Computed values

| compound | symmetry | functional | hole mass (harmonic mean over directions) [m_e] |
|---|---|---|---|
| C8H6N2O2Se4 | P-1 | r²SCAN+D3(BJ) | 0.513 |